DFT results

Crystal  Symmetry  Case  Theory  WF [eV]
WRuOs(010) surface  Cmcm  -  r²SCAN  4.96
D019 Fe3Sn(21-30) surface  -  -  r²SCAN  4.27
La3Ag(221) surface  Pm-3m  -  r2SCAN+rVV10  2.93
MoTc2C2(10-11) surface  P63/mmc  -  r²SCAN  4.76
ScBC  P63/mmc  (10-13) surface  r²SCAN  3.42
PtAu4(001) surface  I4/mmm  -  r²SCAN  5.08
V4N5(10-12) surface  P63/mmc  -  PBEsol  5.32
Sc2Cd2O(01-12) surface  P-3m1  -  r2SCAN+rVV10  3.51